First-principles data

r2SCAN+rVV10 gives potassium auride in Pm-3m a modulus of elasticity in shear of 11 GPa and a modulus of elasticity of 29 GPa.
rev-vdW-DF2 gives the copper platinum tin telluride CuPt3Sn4Te4 in P1 a formation enthalpy of -0.4 eV atom⁻¹.
r2SCAN+rVV10 gives the (21-2) face of potassium scandium oxide KSc3O5 in P21/m a γ_surf of 1.0 J m⁻².
RPBE gives a (010)-oriented Pd2AsP2Se surface in P21212 a RPBE adsorption energy of H of -0.42 eV.
r2SCAN+rVV10 gives Mg3Ca3Te2O12 in Ia-3d a modulus of elasticity in shear of 65 GPa and a modulus of elasticity of 164 GPa.
r²SCAN gives the (110) surface of Bi11PtTa3MoO28 in P1 a γ_surf of 0.6 J m⁻².
r2SCAN+rVV10 gives Ca3Sn2O7 in Cmc21 a volume per atom of 13 A^3/atom.
r²SCAN gives rhombohedral perovskite NiLaO3 a maximum magnetic moment on an individual atom of 0.98 μB, a saturation magnetic polarisation Js of 0.21 T, an absolute DOS spin polarization at EF of 100 % and an energy of the lowest non-ferromagnetic order relative to the ferromagnetic state of 12 meV per magnetic atom.
r²SCAN gives Nb7N9 in P3121 a volume per atom of 11 A^3/atom.
PBEsol, for its lowest face predicts that the tantalum tungsten arsenide Ta2W9As in P4/nmm has a surface formation energy per unit area of 0.43 J m⁻² and an electron work function of 4.40 eV.
r²SCAN predicts that the (102) surface of BiCuCl4 in P4122 has a γ_surf of 0.1 J m⁻².
r²SCAN predicts that the Ta-Pt-Al compound TaPt5Al in P4/mmm has a formation enthalpy of -0.8 eV atom⁻¹.